r2SCAN+rVV10 run on HgCdS2 [Pna21], (010) surface, ending in HgCdS2 over HgCdS2, from the bulk band edges finished: electron affinity = 5.2 eV